[r²SCAN] Bi16AuZr15O56 in #1: density ρ = 7.40 g/cm3, energy above the convex hull of competing phases = 42 meV per atom, energy of cohesion = 5.70 eV atom⁻¹
[r²SCAN] kesterite Cu2ZnSiS4(101) slab: surface energy γ = 0.53 J/m^2
[HSE06] Bi4GaGe4O14(AsO4) in #6: theoretical band gap = 4.38 eV
[r²SCAN] HfSe(11-20) slab in #187: surface energy γ = 1.61 J/m^2
[r²SCAN] NbMoSb in P4/nmm: theoretical band gap = 0.00 eV
[r²SCAN+rVV10] Ba7Ga6C36 in P-62m: net magnetic moment μ = 0.00 μ_B/atom
[r²SCAN+U] Ca2Co3O8 in #166: E_f = -1.72 eV atom⁻¹
[r²SCAN+rVV10, with faces that a learned potential relaxed and DFT didn't] Ba4InC6H4 in #164: E_f (5 nm NP, from slabs relaxed by MLIP, not DFT) = -0.227 eV atom⁻¹
[r²SCAN] ordered In0.5Al0.5As(120) slab in #33: surface energy γ = 0.62 J/m^2
[HSE06] Zn13Sb2O16F4 in #82: theoretical smallest direct band-gap energy Eg,dir = 2.77 eV, density ρ = 5.91 g/cm3, energy above the convex hull of competing phases = 42 meV per atom
[r²SCAN+rVV10] Cs2InBTe5 in #2: K0 = 14 GPa
[r²SCAN] InGaTeO6 in #150: volume per atom = 11.2 Å³ per atom
[r²SCAN] Ti4IrSe8 in #164: net magnetic moment μ = 0.04 μ_B/atom
[r²SCAN+rVV10] RbAlTe2 in I4/mcm: E_f = -0.96 eV atom⁻¹
[r²SCAN] HfB2O5 in #15: theoretical band gap = 5.40 eV
[r²SCAN+rVV10] Na4CuSc2In3ZrS12(001) slab in #12: surface energy γ = 0.41 J/m^2
[r²SCAN] Hf2TaAlC2(0001) slab in #194: surface energy γ = 2.14 J/m^2
[r²SCAN] Ca3Sc8ThO16 in #31: density ρ = 4.81 g/cm3, energy above the convex hull of competing phases = 63 meV per atom, energy of cohesion = 6.82 eV atom⁻¹, density of states at the Fermi level = 0.17 per eV per atom
[r²SCAN] FeSi(110) slab in #12: electron work function = 4.85 eV
[HSE06] MoO2 in #62: theoretical band gap = 1.64 eV
[r²SCAN] KNa13Ra7Ba14Hg7As14S14 in P3, neutral S vacancy, S-rich: formation enthalpy = 4.88 eV
[r²SCAN] RhZr2Te6 in #166: K0 = 23 GPa
[r²SCAN+rVV10] Cs4Na3CaSbTe3 in #129: E_f = -1.19 eV atom⁻¹
[r²SCAN] Li2CuAl3Ge6N12 in #7: theoretical band gap = 1.52 eV
[r²SCAN] LiSr5GdMg5O12 in #11: volume per atom = 13.0 Å³ per atom
[r²SCAN] ordered ZrGe0.5Si0.5Se in #11: K0 = 104 GPa
[r²SCAN] Zn3ScN3 in #164: volume per atom = 11.5 Å³ per atom
[r²SCANh] Hf11RuN16 in #3: max. atomic moment = 1.06 Bohr magnetons, magnetic polarization J = 0.00 T
[r²SCAN+U+rVV10] Y2V2Si3O12 in C2/c: volume per atom = 12.3 Å³ per atom
[r²SCAN+rVV10] Li2VCl6 in R-3: theoretical band gap = 0.48 eV
[HSE06] Ga4GeSb2Te in #121: theoretical smallest direct band-gap energy Eg,dir = 0.91 eV, theoretical band gap with SOC = 0.69 eV
[r²SCAN] PtCu2Ag5(100) slab in #123: surface energy γ = 1.22 J/m^2